According to r²SCAN+rVV10, the band of the O-H stretch of hydrogen-bonded OH bonded to Si (mixed with the O-H stretch of weakly hydrogen-bonded OH bonded to Hf and Si; the higher in wavenumber of 2 such; one mode per cell) at the reacting site after the step O-HfCl3* + glycol → O-HfCl2(OCH2CH2OH)* + HCl (earlier: HfCl4 binds at O-H and loses Cl as HCl) on (101)-oriented alpha-cristobalite SiO₂ with 4.9 Q3 Si-OH surface sites per nm² (supercell cross-section 1.6 nm²) (remark: such values missed their lab check in r2SCAN+rVV10; the product may have lower forms) has a harmonic wavenumber of 3657 cm-1 and a harmonic wavenumber with D in place of H of 2665 cm-1.